First-principles data

With r²SCAN, we obtain for Al2O3 (#167) (α-Al2O3 structure type, biaxial tension, εxx = εyy, σzz = 0, z ⊥ (11-20)) (remark: past the first instability in r2SCAN) a strain normal to the plane (at 10% biaxial strain) of -5.7 %, a strain normal to the plane (at 12% biaxial strain) of -7.0 %, a strain normal to the plane (at 14% biaxial strain) of -8.2 % and a strain normal to the plane (at 16% biaxial strain) of -9.4 %.
Calculations on wurtzite AlN with 4.17% Fe on the cation sublattice (fully relaxed, single Al46Fe2N48 SQS, single domain) with r2SCAN+rVV10 (remark: not checked against measurements) yield an elastic constant C11 of 400 GPa, an elastic constant C12 of 141 GPa, an elastic constant C13 of 110 GPa, an elastic constant C33 of 378 GPa and an elastic constant C44 of 119 GPa.
With HSE06 ΔSCF on r2SCAN geometries, we obtain for a Zn atom (with a share of the trapped electrons; neighbours O at 1.96, 1.99 and 2.11 Å; nearest metal Ga at 2.46 Å; 3.58 Å from the defect) at interstitial H (charge -1; as a hydroxyl; nearest metals In at 2.6 Å, Zn at 2.6 Å, Ga at 2.7 Å, In at 2.7 Å and In at 2.7 Å) in amorphous InGaZnO4 (a-InGaZnO4) (remark: not checked against measurements; a learned potential made the glass; metals trap two of the electrons, and in HSE06 such forms are almost never as stable as charge +1; without the cell's charged background, about 0.2 eV higher per unit of positive charge) a core-level Zn 2p binding-energy shift (relative to its element's mean in the defect-free film) of 0.07 eV.
Calculations on Au on Al's site in wurtzite AlN (P63mc) (in its lowest form at each charge) with r²SCAN (remark: not checked against measurements) yield a relaxation volume (charge -1, Fermi level at the valence band top) of 10.3 Å³, a relaxation volume (charge -1, Fermi level at the conduction band bottom) of 3.6 Å³, a slope of the formation energy with tensile biaxial strain in the (001) plane (charge -1, Fermi level at the valence band top) of -336 meV/% and a slope of the formation energy with tensile strain under uniaxial stress along [100] (charge -1, Fermi level at the valence band top) of -120 meV/%.
Calculations on a surface Ru atom (bonded to 9 Ru, and to N of the adsorbate; 0.1 Å above the adsorbate-free surface's top heavy atom; one of 2 alike) beside intact adsorbed Ti(NMe2)4 on clean Ru(0001) (at a coverage of 0.99/nm²) with r2SCAN+rVV10 yield a shortest bond length Ru-Ru of 2.65 Å, a longest bond length Ru-Ru of 2.85 Å and a bond length Ru-N (to the adsorbate) of 2.17 Å.
With ωB97M-V/C-PCM//B3LYP-D4, we obtain for the aqueous cleavage of the Zr-N bond of ZrF3-NHZr(OH)3 (a cluster model of the oxidised surface of a nitride of Zr) by OH⁻ (3 further explicit waters, etchant at 1 mol/L, hydrolysis) (remark: this method missed its lab check; the change with temperature is unreliable; the metal has fewer neighbors than in many solids, so may react far more easily than its film; the metal may hold too few waters; ωB97M-V's barriers on metals are below measured ones; forms with a further bridge, which can be much lower, were left out) a log10 of the Eyring rate per bond in s⁻¹ (80 °C, 1 mol/L of etchant) of 6.3.
With harmonic transition-state theory on r2SCAN+rVV10//rev-vdW-DF2, we obtain for Rh(CH3C(O)CHC(CH2)O)* → Rh* + CH3C(O)CHC(CH2)O* on Rh(111) (remark: the same calculation in rev-vdW-DF2 missed its lab check on barriers; the slab's lower magnetic state isn't used) a log10 of the forward rate constant in s⁻¹ (200 °C) of 5.6, a log10 of the forward rate constant in s⁻¹ (300 °C) of 6.9, a log10 of the forward rate constant in s⁻¹ (400 °C) of 7.8 and a log10 of the backward rate constant in s⁻¹ (300 °C, per site at unit coverages) of 10.1.
Calculations on the wet-etch step in which HF2⁻(aq) breaks the Ge-Ge bond of Ge(SiH3)2(OH)-GeH3 (cluster model of SiGe) (3 more waters included explicitly, 1 mol dm⁻³ etchant, proceeds directly with no adduct) with ωB97M-V/C-PCM//B3LYP-D4 (remark: this method missed its lab check; the change with temperature is unreliable; ωB97M-V's barriers for Ge and SiGe are far above those from measured etch rates) yield a log10 of the Eyring rate per bond in s⁻¹ (80 °C, 1 mol/L of etchant) of -8.9.